Simulation summary

## NpIr₂Si₂ in P4/nmm, tetragonal, +0.75% strain applied along the [001] axis
PBEsol results
remark: not the ground state
a-axis length: 4.071 Å
length of lattice vector c: 9.886 Å
D_calc: 13.74 g/cm3
nearest-neighbor distance averaged over all atoms: 2.527 Å
minimum first-shell distance around Np: 3.088 Å
maximum distance from Np to its first-shell neighbors: 3.255 Å

## Hf₂Ti₄AgSb in Pm, monoclinic
HSE06 results
calculated bandgap energy: 0.00 eV

## hexagonal barium fluoride, pressurized to 12 GPa
r2SCAN results
effective mass of electrons: 0.55 m_0

## LuFeC2 in P4/nmm
HSE03 results
electronic DOS in a window of about ±0.2 eV centered on the Fermi energy: 0.304 states/eV per atom
spin polarisation near the Fermi level: 10.03 %
maximum site-projected spin moment: 2.098 μ_B

## BaNiGe₂ in Cmcm, orthorhombic
r2SCAN results
electronic DOS in a window of about ±0.2 eV centered on the Fermi energy: 0.601 states/eV per atom
isotropic shear modulus μ (Hill approximation): 35.98 GPa
aggregate Young's modulus Y (VRH): 91.90 GPa
Hill-averaged Poisson ratio: 0.277
isotropic aggregate V_P: 4.233 km s⁻¹
isotropic aggregate V_S: 2.351 km s⁻¹

## Co₂IrNi₃Ga₂ in P4̄m2, tetragonal
PBEsol results
aggregate Young's modulus Y (VRH): 229.8 GPa
single-crystal elastic constant C11: 291.2 GPa
single-crystal elastic constant C12: 174.1 GPa
single-crystal elastic constant C13: 190.7 GPa
single-crystal elastic constant C33: 282.8 GPa
single-crystal elastic constant C44: 124.8 GPa

## W₃TaS₆Se₂ in P3m1, trigonal
rVV10 results
D_calc: 7.636 g/cm3
nearest-neighbor distance averaged over all atoms: 2.478 Å
a-axis length: 3.284 Å
length of lattice vector c: 25.21 Å
mean Ta-site bond distance (CN = 6): 2.535 Å

## In3Ga3NP4As in P1, +0.75% biaxial strain in the (010) plane
r2SCAN0 results
calculated lowest direct bandgap: 1.804 eV